Computed values

orthorhombic TlHfF5 (Cmcm, no. 63) by HSE06 → calculated band gap 5.09 eV
orthorhombic BaCu2Te2 (Pnma, no. 62) by DD-r2SCANH with spin-orbit coupling → calculated band gap 1.16 eV
Lu3Mn2CoSi3 (P4/nmm) by r2SCAN → calculated band gap 0.00 eV
rhombohedral CsLiCd3Te4 (R3m, no. 160) by HSE06 → calculated band gap 1.65 eV
triclinic ordered Li2ZrBr4.5Cl1.5 (P1, no. 1) by HSE06 → calculated band gap 3.95 eV
rhombohedral Li3CaVN3 (R-3, no. 148) by r2SCAN+rVV10 → calculated band gap 2.65 eV
rhombohedral LaSeBr (R-3m, no. 166) by DD-r2SCANH with spin-orbit coupling → calculated band gap 4.09 eV
LiPO3 (I-42d) by DD-RSH-CAM → calculated band gap 10.99 eV
chalcopyrite LiGaTe2 by DD-r2SCANH with spin-orbit coupling → calculated band gap 2.60 eV; vs measured: band gap 2.31 eV (chalcopyrite)
Lu3GaO6 (Cmc21) by HSE06 → calculated band gap 5.14 eV
rhombohedral NaTbO2 (R-3m, no. 166) by HSE06 (remark: 4f levels left out) → calculated band gap 5.96 eV
orthorhombic K2CuNbS4 (Fddd, no. 70) by r2SCANh → calculated band gap 2.41 eV
orthorhombic U2Ni3Si6 (Cmmm, no. 65) by r2SCAN → calculated band gap 0.00 eV
monoclinic Cr2ZrTe4 (C2/m, no. 12) by PBE → calculated band gap 0.00 eV
Sc3C2Cl (P-3m1) by HSE06 → calculated band gap 1.26 eV
cubic perovskite CsCdF3 (Pm-3m, no. 221) by HSE06 → calculated band gap 5.37 eV